{"compound": "tetragonal NeSrTa2O6", "space_group": "P4/mmm", "method": "HSE", "atomic volume [A^3/atom]": 12.4}
{"compound": "rhombohedral LuSc2Pt4In", "space_group": "R3m", "method": "r²SCAN", "atomic volume [A^3/atom]": 18.2}
{"compound": "KPaOF4", "space_group": "P-1", "method": "r²SCAN", "atomic volume [A^3/atom]": 17.5}
{"compound": "CoFeMo2N4", "space_group": "P21/m", "method": "r²SCAN", "atomic volume [A^3/atom]": 9.7}
{"compound": "orthorhombic CsUO3I", "space_group": "Cmcm", "method": "r²SCAN", "atomic volume [A^3/atom]": 26.9}
{"compound": "monoclinic VSiP", "space_group": "C2/m", "method": "r²SCAN", "atomic volume [A^3/atom]": 14.1}
{"compound": "tetragonal Ti2NbCu", "space_group": "P42/mmc", "method": "r2SCAN+rVV10", "atomic volume [A^3/atom]": 15.6}
{"compound": "orthorhombic Ba2Pd3Si5", "space_group": "Ibam", "method": "r²SCAN", "atomic volume [A^3/atom]": 19.9}